First-principles data

Calculations on an Al–O defect pair (Al(C)–O(C)) in diamond (C) (charge 0, spin 1/2, about Cs symmetry, nucleus: C with 3 C at 1.48 to 1.50 Å, with the most spin) with HSE06 yield a smallest-magnitude principal component of the carbon-13 HFC tensor of 68.3 MHz, a ¹³C hyperfine tensor eigenvalue with the second-largest absolute value of 68.9 MHz, a principal ¹³C hyperfine coupling constant of largest magnitude of 302 MHz and a core spin-polarisation contribution to the ¹³C Fermi contact term of -93.2 MHz.

With HSE06, we obtain for an O vacancy with 2 N in place of 2 O beside it near the interface of amorphous Al2O3 on β-Ga2O3(-201) (interface 1, 1.1 Å deep in β-Ga2O3) (remark: one site in one model; the defect moves or rebonds away from this site; includes a wider rearrangement of the stack; this method missed its lab check) a thermodynamic transition level ε(+1/0) relative to the β-Ga2O3 VBM of 2.52 eV.

With rev-vdW-DF2, we obtain for the transition state for diffusion of O into the Mo/Si-terminated tetragonal MoSi2(110) surface (1.9 O atoms per nm², between the lowest-energy site up to 2.15 Å below the surface and the lowest-energy site 2.15–4.3 Å below it) a max. host atom displacement of 0.48 angstrom and a lattice distortion energy of the host of 1.76 eV.

Calculations on an O atom (bonded to 2 In and 1 Zn at 1.94 to 2.15 Å) in indium zinc oxide (amorphous, 2 In per 1 Zn) (quenched sample no. 3, free of defects) with r2SCAN (remark: such values missed their lab check; a learned potential made the glass) yield a ¹⁷O C_Q of 4.03 MHz and an electric-field-gradient (EFG) asymmetry η of 0.88.

With DD-RSH-CAM, we obtain for Bi replacing Be (Bi(Be)) in wurtzite BeO a nearest-neighbor Bi-O distance (charge state 0) of 2.12 angstrom, an off-centre displacement of the Bi atom at charge 0 of 0.19 angstrom, a nearest-neighbor Bi-O distance (charge state -1) of 2.14 angstrom, an off-centre displacement of the Bi atom at charge -1 of 0.27 angstrom, a nearest-neighbor Bi-O distance (charge state -2) of 2.13 angstrom and an off-centre displacement of the Bi atom at charge -2 of 0.30 angstrom.

Calculations on cyclo[CH(SiH)CHCHCHCH]* + * → cyclo[CH(Si)CHCHCHCH]* + H* on Si/Ti-terminated TiSi2(131) in the C54 structure, Miller indices referred to axes with a < b < c with rev-vdW-DF2 yield a length of the breaking Si-H bond in the transition state of 2.16 angstrom, an imaginary frequency of the transition state (magnitude, rigid slab) of 589 cm^-1, a q_ads(TS), net Bader charge of -0.66 e and a ΔE_ZPE‡ for the forward reaction of -0.06 eV.

Calculations on the reaction Zn-O + H2 → Zn-H + H-O of one molecule with one Zn-O bond in amorphous Zn2SiO4 (at one 1.87 Å bond picked as typical, with the attacked Zn bonded to 4 O, and the leaving O to 1 Si and 2 Zn at angles of 111° and 127° to the bond) with PBE0-D3(BJ) on r2SCAN+rVV10 geometries (remark: a learned potential made the glass; reducing the cations instead may be far more favourable) yield a calculated Eg(Γ) at the transition state of 4.60 eV and a calculated supercell band gap at Γ in the product state of 4.53 eV.

Calculations on vanadium replacing Al in CuAu-ordered GaAlAs2 (ordered alloy, chemical potentials referenced to the elemental phases) with r2SCAN with HSE06 band edges (remark: not checked against measurements) yield a defect formation enthalpy with the Fermi energy at midgap of 1.12 eV and a most stable charge state with the Fermi level at midgap of 0.00 e.

With r2SCAN+rVV10, we obtain for yttrium and phosphorus co-doped tetragonal-phase Hf0.5Zr0.5O2 (P42/nmc), at 6.25% and 6.25% of cation sites, respectively (zero stress, one Hf14Zr14Y2P2O64 special quasirandom structure (SQS)) (remark: the tetragonal cell is distorted, and is tetragonal only on average) an effective coordination number (ECN) of Y of 7.4, an average bond length of Y of 2.305 angstrom, an effective coordination number (ECN) of Hf of 6.3, an average bond length of Hf of 2.119 angstrom, an effective coordination number (ECN) of Zr of 6.4 and an average bond length of Zr of 2.137 angstrom.

Calculations on Ag replacing Ti (Ag(Ti)) in antiferrodistortive SrTiO3 (charge -2, spin 1/2, about Ci symmetry, nucleus: O with 1 Ti at 1.76 Å, 1 Ag at 2.24 Å and 3 Sr at 2.50 to 3.01 Å, 2.24 Å from the atom with the most spin, mean of 2 alike) with DD-PBE0 on HSE06 geometries (remark: some of the distortion may be the host's own) yield an isotropic ¹⁷O hyperfine constant A_iso of -3.51 MHz, a ¹⁷O anisotropic hfi parameter (A∥ − a)/2 of -2.35 MHz, an oxygen-17 quadrupole coupling constant (QCC) of -0.99 MHz and a Voronoi spin population of the atom of 0.009 electrons.

Calculations on interstitial O near the interface of HfO2/SiO2 on Si(110) (1.1 Å into the amorphous SiO2 from interface 1, the upper (110) face of Si against SiO2, bonded to 2 Si at charge 0, bonded to 2 Si at charge -2) with HSE06 (remark: one site in one model; its rebonding leaves an atom further out short of a bond; this method missed its lab check) yield an A_iso(29Si) of the atom with the highest spin population, q = -1 of -248.2 MHz.

With HSE06, we obtain for S on O's site next to a vacancy of Zn in wurtzite ZnO [P63mc] (charge +1, spin 1/2, about C1 symmetry, nucleus: O with 1 S at 1.63 Å and 2 Zn at 2.09 to 2.14 Å, 1.63 Å from the atom with the most spin) a principal component of A(¹⁷O) with the smallest absolute value of 5.28 MHz, an oxygen-17 hyperfine interaction tensor eigenvalue with the middle absolute value of 7.30 MHz, an oxygen-17 hyperfine interaction tensor eigenvalue farthest from zero of -42.7 MHz and a core contribution to the ¹⁷O Fermi contact term of 12.7 MHz.

Calculations on one F atom on free-standing pristine graphene with rev-vdW-DF2 on r2SCAN+rVV10 geometries (remark: r2SCAN+rVV10 missed the one such barrier measured; bonds of the sheet break open; the atom probably desorbs more easily than it passes; partly strain, at r2SCAN+rVV10's lattice constant) yield a barrier height for translocation through the sheet starting from where it lands of 9.09 eV.

Calculations on TaCl5 on Si(111) terminated by one Cl atom per surface Si atom (molecular adsorption, coverage 0.87 nm⁻²) with HSE06-D3//r2SCAN+rVV10 (remark: not checked against measurements) yield an adsorption energy, negative when adsorption is favourable of -0.47 eV.

With optB88-vdW//rev-vdW-DF2, we obtain for the balanced reaction Pt(PF3)4(g) + 4 O3(g) ⟶ Pt(s) + 4 O2(g) + 4 POF3(g) (remark: this method missed its lab check, putting depositions too far uphill) an E_elec(products) − E_elec(reactants) of -14.89 eV, a ΔG at 200 °C with each gas at 1 bar of -16.77 eV, a ΔG at 300 °C with each gas at 1 bar of -17.17 eV and a ΔG at 400 °C with each gas at 1 bar of -17.54 eV.

With HSE06, we obtain for F on O's site next to P on Si's site in Si2N2O [Cmc21] (charge -1, spin 1/2, about C1 symmetry, nucleus: N with 2 Si at 1.66 to 1.67 Å and 1 P at 2.13 Å, 2.13 Å from the atom with the most spin) (remark: this charge is never the stable one) a PAW-sphere p spin population of the atom of 0.074 electrons.

Calculations on a Be–Si defect pair (Be(Al)–Si(Al)) in AlAs (charge 0, atom: Si with 4 As at 2.38 to 2.41 Å, part of the defect) with r2SCAN ΔSCF (remark: such values missed their lab check; one k-point can split like atoms by about 0.3 eV; the frozen core may make Si's shifts 10 to 20% too large) yield an initial-state contribution to the Si 2p core-level shift relative to substitutional Si on the Al site in charge state +1 of -0.37 eV.

With HSE06, we obtain for a C atom (bonded to 1 C at 1.49 Å and 3 Si at 1.95 to 2.00 Å; bonded to the added C; 1.1 Å into the 4H-SiC from the interface) at interstitial C (charge +2; 0.9 Å into the 4H-SiC from the interface) in a stack of SiO2-covered 4H-SiC(1-100) (remark: one small model of the interface; includes a wider rearrangement of the stack; atoms move off their sites) a ground-state intrinsic atomic orbital (IAO) charge on the carbon atom of -0.71 e.

Calculations on O2 on CH2CHCH2/Ru(0001) at a precoverage of 2.9 CH2CHCH2/nm² (cell cross-section 1.02 nm^2) with rev-vdW-DF2 (remark: an adsorbed state may be short-lived) yield a net charge of the adsorbed species by Bader analysis of -0.92 e, an adsorption-induced work function change of 0.35 eV and an upper end of the adsorbate's harmonic vibrational spectrum of 636 cm^-1.

With LAK on r2SCAN geometries, we obtain for a Ga atom (bonded to 5 O; 2.69 Å from the defect) at interstitial H (charge +1; as a hydroxyl; nearest metals In at 2.5 Å, Ga at 2.7 Å, In at 2.7 Å, In at 2.8 Å and Ga at 2.9 Å) in indium gallium oxide (amorphous, 1 In per 1 Ga) (remark: such values missed their lab check; a learned potential made the glass) a C_Q(⁷¹Ga) of 24.9 MHz.

With TASK on r2SCAN geometries, we obtain for P63mc GaN containing 1.2×10²¹ cm⁻³ of Hf_Ga substitutional defects (2.78% of Ga sites) (neutral dopants arranged periodically, fixed undoped r2SCAN cell, without spin-orbit interaction) (remark: not checked against measurements) a Fermi level position with respect to the conduction band edge (EF − Ec) of 1.301 eV.

With HSE06, we obtain for oxygen-vacancy–nitrogen complex near the interface of an amorphous Al2O3 film on amorphous InGaZnO4 (distance from interface 2 into the amorphous InGaZnO4: 2.5 Å) (remark: one site in one model; the defect moves or rebonds away from this site) a net spin magnetic moment in charge state +4 of 1 μB, a nearest-neighbour distance of the N atom (N–O), q = +4 of 1.287 angstrom, an intrinsic atomic orbital charge, N atom, q = +4 of 0.15 e and a largest Hirshfeld-projected spin on any one atom, an N atom, charge state +4 of 0.52 μB.

Calculations on a Ga atom (bonded to 3 O at 1.87 to 1.91 Å and 1 N at 1.90 Å; bonded to the added N; 2.6 Å into the amorphous InGaZn4O7 from the interface) at an O vacancy with added N (charge -1; 0.9 Å into the amorphous InGaZn4O7 from the interface) in a stack of amorphous Al2O3 on amorphous InGaZn4O7 with PBEsol ΔSCF on HSE06 geometries (remark: atoms' shifts narrowly missed their lab check; one small model of the interface) yield a Ga 2p binding energy shift with respect to the same atom without the defect of -0.77 eV, a Ga 2p chemical shift due to initial-state effects, relative to the same atom in the defect-free system of -0.63 eV and a final-state (screening) contribution to the Ga 2p binding energy shift relative to the same atom in the defect-free structure of -0.14 eV.

Calculations on an In antisite on the P site (In(P)) in InP (spin magnetic moments of 0 and 1 μB in charge states +4 and +3, respectively) with HSE06 + one-dimensional multiphonon theory (remark: one charge is never the lowest (negative U); the carrier changes its orbital on the way; from an extrapolated curve; other routes probably dominate; such values missed their lab check badly, and real capture can be far faster) yield a σn (direct multiphonon, 300 K, q = +4) of 3.4e-20 cm², a σn (direct multiphonon, 150 K, q = +4) of 3.6e-21 cm², a σn (direct multiphonon, 450 K, q = +4) of 7.5e-20 cm², a direct multiphonon rate coefficient for electron capture at T = 300 K into the defect with initial charge q = +4 of 1.4e-12 cm³/s and an activation energy of the electron capture cross-section near 300 K, charge state +4 of 0.06 eV.